With LDA, we obtain for Ta substituting for Zr (next to 3 Bi, 3 Ga and 2 Zr) in Zr10Ga3Bi3 (P-62m) (10% Ta) a N(E) within ~0.4 eV of EF of 0.674 states/eV per atom.
Calculations on the (001) surface of Pd3AgZn (C2/m) (14.1 Å film) with r²SCAN+SOC yield a calculated electronic band gap of 0.0 eV.
With HSE06, we obtain for a neutral Nb vacancy defect in ScNbB3 (No. 63) (50-atom host supercell, chemical potentials taken from the elemental phases) (remark: doubtful: it includes the strain energy of another functional's geometry) a defect formation energy of 5.8 eV.
Calculations on GeSiC (P1) with HSE06 (remark: doubtful) yield a N(E) within ~0.4 eV of EF of 0.100 states/eV per atom.
Calculations on an Ag3Cu7(110) slab (No. 123) (slab thickness = 6.0 Å) with r²SCAN+rVV10 (remark: doubtful) yield a N(E) within ~0.2 eV of EF of 0.413 states/eV per atom.
With HSE06, we obtain for a thin (10-11)-oriented layer of Y4Rh2Au (thickness t ≈ 12 Å (ordered-cell indices), Lu substitution at the outermost Y sites) a N(E) within ~0.2 eV of EF of 0.614 states/eV per atom.
Calculations on the (11-20) surface of MgCd4Te5 (R3m) (6.9 Å film) with r2SCAN yield an ionization energy of 5.6 eV.
With LDA, we obtain for K4AgAu3C8 (Fmmm) (remark: doubtful: it includes the strain energy of another functional's geometry) a ΔE_mix vs. P42/mmc KAgC2 and P42/mmc KAuC2 of -3.239 meV/atom.
With HSE06, we obtain for As replacing Ni in CuAl2-type Ta2Ni (substituted fraction x = 1/8) (remark: doubtful: it includes the strain energy of another functional's geometry) a substitution energy E_sub of -1.6 eV.
Calculations on Sc4Pd2Ag (No. 166) with r2SCAN yield a calculated electronic band gap of 0.0 eV.
Calculations on the (010) surface of LaMoO4 (C2/c) (5.7 Å film) with HSE06 yield an ionization energy of 4.4 eV.
Calculations on C replacing P in CrPd5P (No. 123) (substituted fraction x = 1/4) with HSE06 (remark: doubtful: the cells may be in different spin or electronic states, so their differences needn't come from the stated change) yield a N(E) within ~0.4 eV of EF of 0.245 states/eV per atom, a spin polarization near the Fermi level of 30.40 %, a net spin magnetic moment per cell of 14.46 μ_B and a largest local spin magnetic moment μ_spin of 3.576 μ_B.
With LDA, we obtain for a Ba4AsBr5(100) slab (No. 71) (slab thickness = 4.9 Å) (remark: doubtful: it includes the strain energy of another functional's geometry) a specific surface energy of 0.4 J/m².
With r2SCAN, we obtain for P replacing O (next to 6 Sr) in ordered Ba0.25Sr0.75O (No. 221) (substituted fraction x = 1/16) a substitution energy E_sub of 5.8 eV.
Calculations on ordered Mg0.125Cd0.875Se0.375Te0.625 (No. 8) with PBEsol yield a calculated largest Eg near the Fermi energy of 0.647 eV and a calculated HOMO-LUMO energy gap ΔEHL of 0.647 eV.
With PBEsol, we obtain for ordered InP0.25As0.75 (No. 166) (remark: without LO-TO splitting) a highest optical phonon frequency at Γ of 206 cm⁻¹.
With PBEsol, we obtain for PdPt2Si2 (P4/mbm) an enthalpy of formation of -0.6 eV atom⁻¹.
With LDA, we obtain for a ZrIn2(001) slab (No. 141) (slab thickness = 6.8 Å) (remark: doubtful) a N(E) within ~0.2 eV of EF of 0.528 states/eV per atom.
Calculations on the (110) surface of CrMnRuAs (F-43m) (8.3 Å film) with BEEF-vdW yield a N(E) within ~0.2 eV of EF of 1.018 states/eV per atom, a spin polarization near the Fermi level of 30.92 % and a largest local spin magnetic moment μ_spin of 4.002 μ_B.
Calculations on a neutral vanadium vacancy defect in vanadium(III) oxyfluoride (VOF) (No. 92) (24-atom host supercell, chemical potentials taken from the elemental phases) with r2SCAN yield a defect formation energy of 4.1 eV.
With r²SCAN+rVV10, we obtain for a neutral Rh vacancy defect in BaRh2F12 (No. 2) (30-atom host supercell, chemical potentials taken from the elemental phases) (remark: doubtful: it includes the strain energy of another functional's geometry) a defect formation energy of 11.0 eV.
With HSE06, we obtain for a neutral Hf vacancy defect (site 2 of 4) in Hf4NbCN4 (No. 160) (30-atom host supercell, chemical potentials taken from the elemental phases) (remark: doubtful: it includes the strain energy of another functional's geometry) a defect formation energy of 3.4 eV.
Calculations on a thin (010)-oriented layer of IrRhAl4 (thickness t ≈ 7 Å (ordered-cell indices), Ni substitution at the outermost Al sites) with HISS (remark: doubtful) yield a work function of 4.2 eV.
With HSE06, we obtain for Ag replacing Si in iron disilicide (FeSi2) (No. 123) (substituted fraction x = 1/16) a substitution energy E_sub of 1.7 eV.